{"formula": "InAs", "sg": "P42/mnm, No. 136", "xc": "r2SCAN+rVV10", "density [g/cm³]": 5.31, "energy above competing phases [meV/atom]": 78, "cohesive energy [eV/atom]": 3.14, "measured": "InAs (F-43m): cohesive energy = 2.82 eV per atom (enthalpy of atomisation); InAs (phase not stated): density = 5.67 g/cm³ (single crystal, 4 K)"}
{"formula": "KV3O7", "sg": "Pmmn, No. 59", "xc": "DFT (r2SCAN)", "formation energy [eV/atom]": -2.6}
{"formula": "Rb2CuTaTe4", "sg": "Fddd, No. 70", "xc": "phonons at Γ and the response to a field (r2SCAN+rVV10)", "static permittivity, as AMSET was given it": 8.9, "polar phonon's effective energy [meV]": 10}
{"formula": "Ga2GeSe", "sg": "I-42d", "xc": "r2SCAN+rVV10", "lattice thermal conductivity in its best direction at 300 K by the Boltzmann equation in r2SCAN [W/(m K)]": 10.82}
{"formula": "B2 ZrRu", "sg": "Pm-3m, No. 221", "xc": "DFT (r2SCAN)", "product of λ and the phonons' mean square energy in r2SCAN, with any correction for spin-orbit coupling [meV²]": 77, "logarithmic mean energy of the phonons that couple [meV]": 20.8}
{"formula": "Hf2NbTe2", "sg": "I4/mmm, No. 139", "xc": "the Boltzmann equation for a metal (on r2SCAN's electron-phonon coupling, with PBEsol's spin-orbit correction)", "mean free path of electrons at 300 K in r2SCAN, with any correction for spin-orbit coupling [nm]": 5.6, "phonon-limited resistivity at 300 K in r2SCAN, with any correction for spin-orbit coupling [μΩ cm]": 41.63, "resistivity at 300 K of a square wire 8 nm wide in r2SCAN, with any correction for spin-orbit coupling [μΩ cm]": 43.9, "Drude lifetime of the electrons at 300 K in r2SCAN, with any correction for spin-orbit coupling [fs]": 10.2, "ratio of the highest to the lowest resistivity by direction": 6.58, "phonon-limited resistivity at 300 K along the best direction [μΩ cm]": 29.86}
{"formula": "beta-BiNbO4", "xc": "DFT (r2SCAN)", "formation energy [eV/atom]": -2.3}
{"formula": "SrZr(BO3)2", "sg": "R-3, No. 148", "case": "temperature: 300, mass of: Sr, mass: 40.1", "xc": "Boltzmann equation in r2SCAN, with Sr's mass set to 40.1", "mean lattice thermal conductivity at 300 K by the Boltzmann equation in r2SCAN, with one element's mass changed [W/(m K)]": 5.25, "lattice thermal conductivity in its best direction at 300 K by the Boltzmann equation in r2SCAN, with one element's mass changed [W/(m K)]": 6.08, "lattice thermal conductivity in its worst direction at 300 K by the Boltzmann equation in r2SCAN, with one element's mass changed [W/(m K)]": 3.59, "ratio of the best direction's lattice thermal conductivity to the worst's at 300 K by the Boltzmann equation in r2SCAN, with one element's mass changed": 1.69, "mean lattice thermal conductivity with one isotope of each element at 300 K by the Boltzmann equation in r2SCAN, with one element's mass changed [W/(m K)]": 5.32, "mean width of the phonons, as a share of their frequency, at 300 K by the Boltzmann equation in r2SCAN, with one element's mass changed [%]": 2.22}